Calculated properties

## ordered ScMg0.5Zn1.5 in P-3m1
r2SCAN meta-GGA results
modulus of rigidity: 46.9 GPa
Young's modulus: 116 GPa
Poisson's ratio σ: 0.24
theoretical density: 4.81 g/cm³
bulk modulus: 75.5 GPa
elastic anisotropy (universal index): 1.3

## Ca2Au3Ga6 in P-62m
r2SCAN meta-GGA results
ρλ figure of merit along the worst transport axis: 29.4 ×10⁻¹⁶ Ω m²

## Sr2Pt8As in Amm2
r2SCAN meta-GGA results
spectral extent of optical hyperbolicity: 0.00 eV
mean imaginary dielectric constant ε₂ due to interband transitions at wavelengths of 800 to 2500 nm: 45

## Y2RuIr3Ga4 in P-4m2
r2SCAN meta-GGA results
Y 4d partial density of states at the Fermi level per eV per Y atom: 0.44
Ru 4d partial density of states at the Fermi level per eV per Ru atom: 0.57
Ir 5d partial density of states at the Fermi level per eV per Ir atom: 0.39
Ga 4s partial density of states at the Fermi level per eV per Ga atom: 0.052
Ga 4p partial density of states at the Fermi level per eV per Ga atom: 0.31

## CsMgP in P4/nmm
r2SCAN+rVV10 results
Vzz(Cs): 0.52 ×10²¹ V/m²
ηQ(Cs): 0.00
Cs quadrupolar coupling constant CQ (absolute value): 0.043 MHz
Cs NQR frequency ν_NQR (highest line): 0.009 MHz
Vzz(Mg): 0.82 ×10²¹ V/m²
ηQ(Mg): 0.00

## K2PuHfO6 in Fm-3m
r2SCAN meta-GGA results
conduction-band density-of-states effective mass: 15 m_e
effective density of states for electrons at T = 300 K: 1.5e+21 per cm³
spacing of the two lowest conduction bands in the spin channel of the CBM: 0.00 eV
valence-band hole effective mass: 2.5 m_e
density of states effective mass of holes: 3.2 m_e
NV (300 K): 1.4e+20 per cm³

## USn2F8 in C2/m
r2SCAN+rVV10 shifted to the HSE06 gap results
direct absorption edge (α = 1 μm⁻¹): 3.64 eV
calculated absorption onset relative to the band gap: 0.12 eV
direct absorption edge (α = 10 μm⁻¹): 6.37 eV
589 nm absorption coefficient due to k-conserving transitions: 0.00 per μm
ideal PCE at 0.5 μm absorber thickness (direct transitions only): 0.5 %

## LaYAgZn in P4mm
r2SCAN meta-GGA results
net magnetization: 0.04 μB per atom